* monoclinic AlAsB₂P₂ in C2, N substituting for P (N_P) (next to 2 Al and 2 B), 1 in 12: GGA-PBEsol substitutional energy 0.09 eV